DFT results

Sr2CaMgPb2 (P21/c), 2 + 2 superlattice by SevenNet-0 (machine-learned potential) => ΔHf -0.52 eV per atom
CuHfPdRu (P4/mmm, tetragonal), superlattice, 2/2 stacking by PBEsol => ΔHf -0.45 eV per atom
AlGa₂MgZn₄ (C2/m, monoclinic), superlattice, 2/2 stacking by PBEsol => ΔHf 0.01 eV per atom
AsGa₂In₂PSb₂ (P2, monoclinic), superlattice, 1/1 stacking by PBEsol+D3 (remark: doubtful: it includes the strain energy of another functional's geometry) => ΔHf -0.13 eV per atom